First-principles data

formula & symmetry & theory & DOS within ~0.4 eV of E$_{F}$ [states/eV per atom] \\
\hline
zinc-blende GaBi & F-43m & DFT (PBEsol) & 0.107 \\